Computed values

PET-OMAD-S (machine-learned potential) run on monoclinic Y3Pd2Mg4 [C2/m, monoclinic] finished: wavenumber of the lowest-lying optical phonon at the Brillouin zone centre (negative if imaginary) = 64.44 cm^-1
MACE-MPA-0 (machine-learned potential) run on Ir4Mn [R-3m] (remark: not the ground state) finished: wavenumber of the lowest-lying optical phonon at the Brillouin zone centre (negative if imaginary) = 58.70 cm^-1
MACE-MPA-0 (machine-learned potential) run on rhombohedral GaAl4PSb4 [R3m, rhombohedral] finished: wavenumber of the lowest-lying optical phonon at the Brillouin zone centre (negative if imaginary) = 36.58 cm^-1
PET-OMat-S (machine-learned potential) run on cubic NiMg3 [Pm-3m, cubic] finished: wavenumber of the lowest-lying optical phonon at the Brillouin zone centre (negative if imaginary) = 122.2 cm^-1
MACE-MPA-0 (machine-learned potential) run on Nb2Mo2Cr6CoNi [P2/m] finished: wavenumber of the lowest-lying optical phonon at the Brillouin zone centre (negative if imaginary) = -32.48 cm^-1
SevenNet-l3i5 (machine-learned potential) run on trigonal Au7Ag2 [P-31m, trigonal] finished: wavenumber of the lowest-lying optical phonon at the Brillouin zone centre (negative if imaginary) = 36.25 cm^-1
SOGGA run on VWMnGe [F-43m] (remark: not the ground state; doubtful) finished: wavenumber of the lowest-lying optical phonon at the Brillouin zone centre (negative if imaginary) = 169.8 cm^-1
PET-MAD-S 1.6 (machine-learned potential) run on tetragonal TiIrRhIn [I-4m2, tetragonal] finished: wavenumber of the lowest-lying optical phonon at the Brillouin zone centre (negative if imaginary) = 124.6 cm^-1